Calculated properties

Task: estimate the rev-vdW-DF2 result for NH3* dissociation to NH2* + H* on Br/Mo(110) with 6.2 Br atoms/nm² (1.12 nm² cell).
Answer: N-H separation at the saddle point for the dissociating bond 1.35 Å, rigid-slab imaginary frequency at the first-order saddle point, given as a positive number 1348 cm⁻¹, Bader charge on the adsorbate in the transition state (net) -0.31 e and E_ZPE(TS) − E_ZPE(IS) -0.19 eV

Task: estimate the rev-vdW-DF2 result for Ti(NH)* dissociation to TiN* + H* on TiN(100) (N/Ti termination) (remark: the barrier may be too low, as DFT didn't follow the whole path).
Answer: N-H separation at the saddle point for the dissociating bond 1.45 Å, rigid-slab imaginary frequency at the first-order saddle point, given as a positive number 1241 cm⁻¹, Bader charge on the adsorbate in the transition state (net) -0.13 e and E_ZPE(TS) − E_ZPE(IS) -0.08 eV

Q: What does rev-vdW-DF2 give for the reaction Mo(N(CH3)2)(NH3)* → Mo(HN(CH3)2)(NH2)* on Mo/N-terminated β-Mo2N(001)?
A: The N-H separation at the saddle point for the dissociating bond is 1.28 Å, the r(N···H) of the newly forming bond in the transition structure is 1.34 Å, the rigid-slab imaginary frequency at the first-order saddle point, given as a positive number is 1331 cm⁻¹, the Bader charge on the adsorbate in the transition state (net) is 0.09 e and the E_ZPE(TS) − E_ZPE(IS) is -0.18 eV.